optB88-vdW//rev-vdW-DF2 run on the reaction Mo((CH3)3CN)Cl2* → Mo((CH3)3CN)Cl* + Cl* on Mo(110) (remark: the same calculation in rev-vdW-DF2 missed its lab check; a bond is so stretched that an adsorbate may be little more than its pieces; no saddle, as the path falls straight to the products; the top lies below the separated reactants or products) finished: energy of the proposed path's top above the adsorbed reactant = -0.07 eV
rev-vdW-DF2 run on reaction Ru(tmm)(CO)* → Ru(CO)* + tmm* on Al/Ru-terminated RuAl(110), tmm: trimethylenemethane (remark: this method missed its lab check; no saddle, and the path may rise further) finished: energy of the proposed path's top above the adsorbed reactant = 0.69 eV
r2SCAN+rVV10//rev-vdW-DF2 run on I transfer to the surface (MoI4* → MoI3* + I*) on the Si-terminated (112) slab of tetragonal MoSi2 with a preadsorbed Cl layer of 8.1 atoms nm⁻², 1.24 nm² surface supercell (remark: the same calculation in rev-vdW-DF2 missed its lab check on clean surfaces' barriers; the surface itself rearranges; it may split as it lands; the layer has a lower arrangement that the search missed; the layer rearranges into a higher form than its reference, and a lower one may exist; may include a further rebuilding of the surface; no saddle, and the path may rise further) finished: energy of the proposed path's top above the adsorbed reactant = 1.74 eV
r2SCAN+rVV10//rev-vdW-DF2 run on the reaction Ni(CO)4* → Ni(CO)3* + CO* on Al/Ni-terminated NiAl(110) (remark: the same calculation in rev-vdW-DF2 missed its lab check; no saddle was found on the path) finished: energy of the proposed path's top above the adsorbed reactant = 0.00 eV, energy of the proposed path's top relative to the gas-phase reactant = -2.12 eV